With r2SCAN meta-GGA, we obtain for BiVO4 (C2) a shear modulus G of 21 GPa and a Young's modulus (Y) of 48 GPa.